Calculated properties

[HSE] O vacancy in low-density a-InGaZnO4 (density 5.53 g/cm³), averaged over 3 O sites, each coordinated by 2 In, 1 Ga and 1 Zn (remark: a learned potential made the glass; not checked against measurements): smallest single-jump barrier for the vacancy to move, charge +2 = 0.84 eV